DFT results

compound	case	theory	remark	quadrupole coupling C_Q of ²H [MHz]	field-gradient asymmetry η
low-density a-InGaZnO4 (ρ = 5.53 g/cm³)	H atom (neighbours Ga at 1.68 Å (which has 4 O), In at 1.95 Å (4 O); nearest O at 2.31 and 2.46 Å) at an O vacancy holding one H (charge -1; as H on metal; the missing O was bonded to 2 In and 1 Ga; nearest metals In at 1.4 Å, In at 2.1 Å, Ga at 2.7 Å, Ga at 3.2 Å and Zn at 3.2 Å)	HSE06 on r2SCAN geometries	such values missed their lab check, which had only other elements; a learned potential made the glass; it may ionize in a larger cell; metals trap two of the electrons, and in HSE06 such forms are almost never as stable as charge +1	0.072	0.22